At the B3LYP-D4/C-PCM level, the intermediate state in Ge-O bond cleavage by HCl(aq) in SiGe modeled as the cluster Ge(SiH3)3-OH (3 further explicit waters, etchant at 1 mol/L, its parts already together, associative path; at this point: adduct) shows a distance between the central Ge and the leaving O of 2.508 angstrom, a Ge–Cl distance to the incoming group of 2.381 angstrom and an angle between the newly bound group and the leaving group at the reaction center of 177 °. According to B3LYP-D4/C-PCM, the second transition state of water attack on the GeO2 model cluster Ge(OH)3-OGe(OH)3 in aqueous solution (Ge–O cleavage pathway) (1 further explicit water, in pure water, associative path; at this point: Ge-O breaks and 2 H transfers) has a distance between the central Ge and the leaving O of 1.932 angstrom and a magnitude of the imaginary vibrational frequency of 424 1/cm.